{"compound": "Cu interstitial inside the layer of free-standing monolayer 1T-PtSe₂", "method": "rev-vdW-DF2", "remark": "the same atoms are lower as another defect; not checked against measurements", "binding energy of the free neutral atom to the sheet (positive if bound) [eV]": 1.52}
{"compound": "anatase titanium dioxide", "system": "interstitial N diffusion, path: the lowest for long-range travel within one plane, charge -1", "method": "hybrid DFT (HSE06)", "remark": "not checked against measurements", "diffusion energy barrier [eV]": 2.23, "migration volume (positive if pressure raises the barrier) [Å^3]": -0.4, "slope of migration energy vs. tensile biaxial strain in the (001) plane [meV/%]": 19, "lower limit over orientations of the slope of hopping barrier versus tensile strain, uniaxial loading along [100] [meV/%]": -23, "upper limit over orientations of the slope of hopping barrier versus tensile strain, uniaxial loading along [100] [meV/%]": 38}
{"compound": "CF₄ on non-crystalline HfO₂ with 6.7 F per nm²", "system": "coverage 0.84 per nm², intact", "method": "HSE06-D3//r2SCAN+rVV10", "remark": "not checked against measurements; one small patch, and a learned potential made the glass; the surface is metastable, as it has a lower form", "adsorption energy, negative when adsorption is favourable [eV]": -0.33}
{"compound": "β-Si3N4(0001) with 6.0 NH2 and 6.0 NH per nm²", "system": "etch step (*N)SiF3 + Cl2(g) → *NCl + SiClF3(g) (Cl2 breaking the last Si-N back bond; once the site has reacted with 2 HF; the site also has a dative bond), 1.50 nm² cell", "method": "transition-state theory on HSE06-D3(BJ)//r2SCAN+rVV10 with a ωB97M-V cluster correction", "remark": "r2SCAN+rVV10 missed its lab check on barriers; a higher saddle may lie on the way; a lower path may exist; other bonds change too; the reference surface relaxed to a lower form", "log₁₀[r(1 Torr, 25 °C)/s⁻¹] for reaction from the gas phase (r per free site)": -21.8, "log₁₀[r(1 Torr, 250 °C)/s⁻¹] for reaction from the gas phase (r per free site)": -11.5, "log₁₀[r(1 Torr, 600 °C)/s⁻¹] for reaction from the gas phase (r per free site)": -5.9, "log10 k (k in s⁻¹, reaction from the adsorbed state, 25 °C)": -17.6, "log10 k (k in s⁻¹, reaction from the adsorbed state, 250 °C)": -5.0, "log10 k (k in s⁻¹, reaction from the adsorbed state, 600 °C)": 1.7}
{"compound": "Ga₂O₃ in the amorphous state", "system": "H atom (neighbours Ga at 1.68 Å (which has 2 O), Ga at 1.90 Å (4 O); nearest O at 2.32 and 2.45 Å) at an O vacancy with one H 2.4 Å away (charge -1; as H on metal; the missing O was bonded to 4 Ga; the metals nearest to the vacant site are Ga at 1.2 Å, Ga at 1.5 Å, Ga at 3.2 Å, Ga at 3.4 Å and Ga at 3.4 Å)", "method": "DFT (r2SCAN)", "remark": "such values missed their lab check, which had only other elements; a learned potential made the glass; metals trap two of the electrons", "²H quadrupole coupling constant C_Q [MHz]": 0.062, "η_Q": 0.26}
{"compound": "sapphire (aluminum oxide)", "system": "Si-on-Al substitution paired with interstitial O, charge -1, C1 symmetry, local vibrational mode: the 2nd highest of 2, mostly of atoms other than the defect's Si and O", "method": "DFT (r2SCAN)", "remark": "its lab check passed, but had no case like this", "harmonic wavenumber [cm^-1]": 951, "vibrational wavenumber in the harmonic approximation using a cell with 80 sites and a single k point [cm^-1]": 968, "harmonic wavenumber for ²⁸Si → ³⁰Si isotopic substitution at the Si atom of the defect [cm^-1]": 950, "harmonic LVM frequency (one oxygen close to the defect as ¹⁸O instead of ¹⁶O) [cm^-1]": 927}
{"compound": "m-zirconium dioxide", "system": "Te-on-O substitution, charge -1, spin 1/2, on the O site with 3 Zr at a mean 2.09 Å, about C1 symmetry, nucleus: O with 4 Zr at 2.14 to 2.28 Å, 2.25 Å from the atom with the most spin", "method": "hybrid DFT (HSE06)", "¹⁷O hyperfine coupling (A_xx + A_yy + A_zz)/3 [MHz]": 2.16, "anisotropic ¹⁷O hyperfine coupling constant b (A∥ = a + 2b) [MHz]": -2.29, "nuclear quadrupole coupling constant of ¹⁷O [MHz]": -0.87, "quadrupolar asymmetry parameter η_Q": 0.84, "site spin magnetisation (Voronoi-cell integration) [electrons]": 0.027, "net p-electron spin within the atom's projector augmented-wave sphere [electrons]": 0.002}
{"compound": "interfacial O in the Mo(110)/Si₃N₄(0001) coincidence interface (beta polymorph of Si₃N₄)", "system": "one solute atom per 1.05 nm², matched at 15:2 surface cells, rotated by 19.5°, Si3N4 strained by 3.6% and 1.5%", "method": "RPBE", "remark": "the same calculation in r2SCAN missed its lab check; an idealized interface, with no sites tried inside the Si3N4; a lower structure may exist; the fracture surfaces are metastable; the parted face has a broken bond, near which the guest sits; includes a transfer of charge that parted faces wouldn't have", "Rice-Wang embrittlement energy per solute atom, signed negative for embrittlers and positive for cohesion enhancers, solute ending up on the Si₃N₄ fracture surface [eV]": 0.73}
{"compound": "one Sr atom on free-standing monolayer 1T-HfS2 with one S vacancy in the upper face", "method": "rev-vdW-DF2 on r2SCAN+rVV10 geometries", "remark": "not checked against measurements; the path didn't fully converge; assumes that the spin changes freely", "energy barrier for penetration through the sheet from above, measured from the landing site [eV]": 3.11, "activation energy for passing through the sheet from below, starting from the landing site [eV]": 2.82}
{"compound": "metal-ferroelectric-metal stack of (111)-oriented Pca2_1 Hf₀.₅Zr₀.₅O₂ and Ir(111) electrodes at zero bias", "system": "6 cation planes thick, ordered alloy, fcc Ir strained to fit the film, abrupt single-domain model, polarization counted from cubic fluorite, with 1 O removed for each outermost cation at its top interface, polarized toward the top interface, at the interface that the polarization points away from", "method": "r2SCAN+rVV10", "remark": "not checked against measurements", "number of contacts per unit area between film O and electrode Ir atoms [per nm²]": 8.8, "shortest contact distance between film O and electrode Ir atoms [Å]": 1.98, "⟨d⟩ of O(film)–Ir(electrode) contacts [Å]": 2.16, "number of contacts per unit area between film Hf and electrode Ir atoms [per nm²]": 15.5, "shortest contact distance between film Hf and electrode Ir atoms [Å]": 2.95, "⟨d⟩ of Hf(film)–Ir(electrode) contacts [Å]": 3.43}
{"compound": "magnesium zinc oxide (MgZnO₂)", "space_group": "Pmc2₁", "system": "Ca-on-Mg substitution, an ordered alloy", "method": "DD-RSH-CAM", "remark": "the host's gap may be too wide", "trap level E_t − E_v (+1/0) [eV]": 1.23, "trap depth E_c − E_t (+1/0) [eV]": 4.50}
{"compound": "elementary step *CH₂CHCCH → *CH₂CHCC + *H on the Si/Ti-terminated (131) facet of TiSi₂ (C54 structure, a < b < c)", "method": "RPBE//rev-vdW-DF2", "remark": "not checked against measurements", "reaction energy for separately adsorbed reactants and products [eV]": 0.31}
{"compound": "alpha-germanium", "system": "C–vacancy pair, at the measured lattice, charge -3, spin 1/2, about Cs symmetry, nucleus: Ge with 4 Ge at 2.45 to 2.46 Å, 5.8 Å from the atom with the most spin, mean of 2 alike", "method": "hybrid DFT (HSE06)", "remark": "the isotropic part lacks core polarization", "isotropic ⁷³Ge hyperfine constant [MHz]": -2.11, "b(⁷³Ge) (hyperfine tensor with A∥ = a + 2b) [MHz]": -1.00}
{"compound": "Ni-Al compound Ni₂Al₃", "space_group": "P-3m1", "system": "isolated [2-1-10] nanowire with a diameter of 1.15 nm, made, 31 atoms per repeat, as Al19Ni12", "method": "PBEsol on rescaled r2SCAN geometries", "remark": "this method missed its lab check on elements' work functions", "WF [eV]": 4.22}
{"compound": "clean Al(111)", "system": "reaction SiH2Cl2 → SiH2Cl* + Cl* (dissociative adsorption), 1.10 nm² cell", "method": "RPBE//r2SCAN+rVV10", "remark": "r2SCAN+rVV10 missed its lab check on barriers; a higher saddle may lie on the way; a lower path may exist", "activation energy from the adsorbed state [eV]": 0.94, "ΔE_TS with reactants at infinite separation as reference [eV]": 0.97, "activation energy for the back reaction [eV]": 0.96, "energetic span of the reaction path (largest rise from any state to a later one) [eV]": 0.97}
{"compound": "low quartz (silica)", "system": "Al-on-Si substitution paired with Na in an interstitial position, charge -1, spin 1/2, about C1 symmetry, nucleus: Al with 4 O at 1.71 to 1.78 Å, part of the defect, 3.24 Å from the atom with the most spin", "method": "r2SCAN on HSE06 geometries", "remark": "this charge is never the stable one", "²⁷Al C_Q [MHz]": 6.46, "site spin magnetisation (Voronoi-cell integration) [electrons]": 0.001}
{"compound": "the reaction H2* → 2 H* on Al-terminated θ-CuAl2(001) precovered with 21.9 H per nm²", "system": "1.46 nm² cell", "method": "harmonic transition-state theory on r2SCAN+rVV10//rev-vdW-DF2", "remark": "the same calculation in rev-vdW-DF2 missed its lab check on clean surfaces' barriers; the surface itself rearranges; the layer rearranges into a higher form than its reference, and a lower one may exist", "300 °C reverse rate constant per site at unit coverages, log10(k/s⁻¹)": 5.8, "log₁₀ of the reaction probability per gas-surface collision at 300 °C, without blocking by the layer": -11.4}
{"compound": "SiH(CH₃)₃(ads) → SiH(CH₃)₂(ads) + CH₃(ads) on Pt(111)", "method": "RPBE//rev-vdW-DF2", "remark": "it probably has a faster way to split; the reactant is unbound in this method, so this means little", "reaction barrier measured from the adsorbed reactant [eV]": 1.29}
{"compound": "NbN (niobium nitride)", "space_group": "Fm-3m", "system": "under a constant hydrostatic pressure of 8 GPa, in tension along [100], other stresses relaxed, stress and strain counted from the hydrostatic state", "method": "RPBE", "remark": "not checked against measurements; in r2SCAN the structure is unstable, or nearly so, even before it's strained; earlier instabilities weren't tested", "tensile σ_ideal (first true-stress peak) [GPa]": 31.1, "engineering strain at the peak of the tensile stress–strain curve [%]": 12.5}
{"compound": "NiSi (nickel monosilicide)", "space_group": "Pnma", "system": "freestanding 1.28-nm-thick (100)-oriented thin film, 20 atomic layers, both faces Si-terminated and cut 0.87 Å above the next Ni layer, with 5.4 N atoms/nm² adsorbed in an ordered layer on the top face", "method": "RPBE on rescaled r2SCAN geometries", "remark": "not checked against measurements; partly reconstructed from the ideal cut", "nitrogen adsorption energy ΔE_ads per adatom (referenced to ½ N₂, negative if favorable, without zero-point correction) [eV]": 0.17}
{"compound": "amorphous InGaZnO₄ capped with amorphous Al₂O₃", "system": "Al atom (bonded to 5 O at 1.83 to 1.93 Å and 1 F at 2.08 Å; bonded to the added F; 1.2 Å into the amorphous Al2O3 from the interface) at W on Ga's site with added F (charge +2; at the interface) in a stack", "method": "PBEsol ΔSCF on HSE06 geometries", "remark": "atoms' shifts narrowly missed their lab check; one small model of the interface; includes a wider rearrangement of the stack; atoms move off their sites; the frozen core made Al's shifts 12% off in test molecules", "core-level shift (CLS) of Al 2p from its mean binding energy inside the pristine (defect-free) amorphous Al₂O₃ [eV]": 0.45, "initial-state part of ΔE_B(Al 2p) w.r.t. the mean E_B of interior sites in amorphous Al₂O₃ with the defect absent [eV]": 0.52, "final-state contribution to the Al 2p core-level shift relative to the mean line inside defect-free amorphous Al₂O₃ [eV]": -0.07}
{"compound": "magnesium zinc selenide (MgZn₇Se₈)", "space_group": "F-43m", "system": "Ru-on-Zn substitution, an ordered alloy, on the 4b site with 4 Se neighbours at a mean 2.47 Å", "method": "DD-RSH-CAM", "ZPL energy for hole capture by the -1 charge state [eV]": 2.35, "relaxation energy for hole capture in charge state -1 [eV]": 0.18, "mean phonon energy ħω for hole capture at q = -1 [meV]": 27, "Huang–Rhys factor S (lower bound, hole capture, q = -1)": 6.8, "classical activation energy for non-radiative capture of a hole by the defect with charge -1 [eV]": 6.54, "emission peak energy for radiative hole capture in charge state -1 [eV]": 2.17}
{"compound": "bare (110) surface of NiAl", "system": "ordered monolayer of the phosphonic acid C11H23O3P (R-PO(OH)2 → RPO3H* + ½ H2, R = undec-10-enyl)", "method": "rev-vdW-DF2", "remark": "not checked against measurements; a small difference, which magnifies errors", "incremental reaction energy per added molecule (3.46 → 4.33 nm⁻², negative if exothermic) [eV]": -3.6}
{"compound": "HfZrO₄ (HZO)", "space_group": "P2₁", "system": "K in an interstitial position, an ordered alloy", "method": "hybrid DFT (HSE06)", "remark": "a lower state may be missing; the carriers may be the host's own; this method missed its lab check on levels", "ZPL energy for hole capture by the 0 charge state [eV]": 4.70, "relaxation energy for hole capture in charge state 0 [eV]": 1.24, "mean phonon energy ħω for hole capture at q = 0 [meV]": 59, "Huang–Rhys factor S (lower bound, hole capture, q = 0)": 21.1, "classical activation energy for non-radiative capture of a hole by the defect with charge 0 [eV]": 2.43, "emission peak energy for radiative hole capture in charge state 0 [eV]": 3.47}
{"compound": "bixbyite In2O3", "space_group": "Ia-3", "system": "Ga on In's site next to Zr on In's site, charge +1, on the In site with 6 O at 2.18 Å and the In site with 6 O at 2.13 to 2.23 Å, atom: O with 1 Zr at 2.08 Å, 1 Ga at 2.11 Å and 2 In at 2.29 Å, 2.1 Å from the defect", "method": "DFT (r2SCAN)", "ground-state q_Bader(O) [e]": -1.32, "shift in the QTAIM atomic charge of O from its value in the defect-free crystal [e]": -0.03}
{"compound": "interstitial Sc in fluorinated silica glass (SiOF) containing 7% F", "system": "charge +1, mean over cells", "method": "DFT (r2SCAN)", "remark": "not checked against measurements; the glass is a bond-switching model; a lower path may be missing; an electronic state is unsure", "effective migration barrier over 10 Å, measured from the lowest site [eV]": 2.73}
{"compound": "Ru(0001) surface with a monolayer of hydrogen adsorbed at fcc hollow sites", "system": "N atom (in C10H31N5Ta, which has no bond to the surface; bonded to H, 2 C and Ta) of reacted Ta(NMe2)5 (turned into C10H31N5Ta (with H from the slab, with no bond to the surface)), coverage 0.99 per nm²", "method": "r2SCAN ΔSCF on r2SCAN+rVV10 geometries", "remark": "not checked against measurements; other products may be lower; the hole is probably overscreened in this small cell; a charge-transfer final state, so the main line may lie higher", "core-level N 1s binding-energy shift (relative to N bonded to 2 C and Ta in gaseous Ta(NMe2)5, a mean over 5 such atoms, after adding the adsorbate-free surface's work function) [eV]": 2.91, "final-state (screening) part of the N 1s shift (relative to N bonded to 2 C and Ta in gaseous Ta(NMe2)5, a mean over 5 such atoms, after adding the adsorbate-free surface's work function) [eV]": -0.99}
{"compound": "amorphous 1:4:1 indium-gallium-zinc oxide", "system": "O atom (bonded to 2 Ga and 1 Zn at 1.80 to 2.14 Å), defect-free, quenched sample 6", "method": "DFT (r2SCAN)", "remark": "such values missed their lab check; a learned potential made the glass", "C_Q (e²qQ/h) of ¹⁷O [MHz]": -4.72, "η_Q": 0.49}
{"compound": "YF₃(010) surface with one added formula unit of YF₃", "system": "reaction Y* + 3 F* + 2 Al(CH3)3(g) → YF(CH3)2(g) + 2 AlF(CH3)2(g) at the added Y atom (originally bonded to 6 F), 1.66 nm² cell", "method": "rev-vdW-DF2//r2SCAN+rVV10", "remark": "r2SCAN+rVV10 missed its lab check on which materials etch", "overall reaction energy per atom removed [eV]": 4.17}
{"compound": "diamond cubic silicon", "system": "W substitutional, charge -1, spin 1/2, about D2d symmetry, nucleus: W with 4 Si at 2.41 Å, part of the defect and with the most spin", "method": "hybrid DFT (HSE06)", "remark": "transition-metal guests' couplings missed their lab check; the orbital term is left out, and may be large; the isotropic part lacks core polarization; in a test radical the isotropic part was over 25% off the all-electron value", "anisotropic ¹⁸³W hyperfine coupling constant b (A∥ = a + 2b) [MHz]": 15.2}
{"compound": "TaN (tantalum nitride)", "space_group": "P-6m2", "system": "cleavage fracture along a (10-10) sheet of O_i defects, WC-type structure, 2.95 O per nm² or 1 per 4 primitive cells of the plane, neutral cell, cut between atomic planes 1.70 Å apart, with N outermost on one side and Ta on the other, with O on the relaxed surface after cleaving", "method": "DFT (r2SCAN)", "remark": "r2SCAN probably overstates the clean faces' magnetism; the clean faces are a reconstruction, which may need heat to form", "workfunction (of the face with O, on the side cut with Ta outermost) [eV]": 6.05}
{"compound": "clean Rh(111)", "system": "band of the in-plane vibration of H bonded to three Rh (the higher in wavenumber of 2 such; one mode per cell) at the reacting site before the step Br* + H* → HBr (earlier: HBr dissociates at a bond to H), 1.0 nm² cell", "method": "DFT (PBEsol)", "remark": "not checked against measurements", "IR intensity per cell with the field normal to the surface [km/mol]": 0.0}